First-principles data

r2SCAN+D3(BJ) run on Ge2SSe3 (Cm, #8), -1.2% biaxial strain in the (001) plane finished: lattice constant a = 10.89 Å, lattice constant b = 5.988 Å, lattice constant c = 6.177 Å, density = 4.102 g/cm³, mean distance to the nearest neighbour = 2.297 Å, shortest distance from Ge to its first shell of neighbours = 2.235 Å
PBEsol run on ZnLaYAl (F-43m, #216) finished: formation energy = -0.34 eV/atom
rSCAN run on TaRhCo (P63/mmc), +3% biaxial strain in the (0001) plane, other dimensions held finished: density of states within about 0.2 eV of the Fermi level = 0.989 states/eV per atom, energy relative to the unstrained cell = 46.90 meV/atom, mean in-plane stress, positive in tension = 17.04 GPa
HISS run on TiTaGaC (P-3m1), -3% biaxial strain in the (0001) plane finished: volume = 13.1 Å³/atom
rVV10 run on SnSiC3 (R-3m) finished: density of states within about 0.2 eV of the Fermi level = 0.123 states/eV per atom
r2SCAN run on ScSbCr2O6 (R3, #146) (remark: not the ground state) finished: lowest optical phonon at the zone centre (negative if imaginary) = 106.4 cm⁻¹
bond-order (force field) run on CdZnTe2 (R3m, #160) finished: volume = 30.7 Å³/atom
PBEsol run on CaPtSi2 (P63/mmc) (remark: doubtful: the average over energy may be far from the value at the Fermi level itself, and can even change the other way) finished: density of states within about 0.2 eV of the Fermi level = 0.362 states/eV per atom
HLE16 run on BaCa2SeO6 (R-3, #148), +1% biaxial strain in the (0001) plane finished: mean electronic relative permittivity = 3.316, long-wavelength refractive index (mean over directions) = 1.821, birefringence (extraordinary less ordinary index) = 0.004
PBEsol run on CaMnCr4Se8 (F-43m, #216), -0.5% uniaxial strain along [111] finished: lowest optical phonon at the zone centre (negative if imaginary) = 73.06 cm⁻¹
PBEsol run on YAg4Ga (F-43m, #216) (remark: without LO-TO splitting) finished: highest zone-center phonon = 268 cm-1
r2SCAN run on Sc3As2S (Immm, #71), -3% biaxial strain in the (100) plane finished: lowest optical phonon at the zone centre (negative if imaginary) = 124.7 cm⁻¹